First-principles data

crystal, symmetry, theory, remark, bulk over shear modulus, longitudinal sound speed [km/s], transverse sound speed [km/s], mean sound speed [km/s], Debye temperature [K], minimum lattice thermal conductivity [W/(m K)]
Ti₂Rh₄Zn₃, "P3̄m1, trigonal", DFT (r2SCAN), "metallic, and in good metals electrons carry most of the heat", 3.28, 5.34, 2.49, 2.80, 347, 0.99
Bi₂NiScO₆, "Pc, monoclinic", r²SCAN+U, -, 2.13, 5.25, 2.82, 3.15, 405, 1.1
ordered HfSe₁.₅S₁.₅, "Pm, monoclinic", r²SCAN+rVV10, -, 1.69, 3.31, 1.90, 2.11, 223, 0.50
ScRu3B4, Cmcm, DFT (r2SCAN), "metallic, and in good metals electrons carry most of the heat", 1.65, 7.99, 4.62, 5.13, 698, 2.0